{"formula": "SiI4 adsorbed on monolayer MoS2 (freestanding)", "case": "undissociated, 0.72 molecules/nm²", "xc": "r2SCAN+rVV10", "shortest nonbonded distance from adsorbate I to surface S [Å]": 3.73, "largest change in I-Si bond length on adsorption [Å]": -0.002}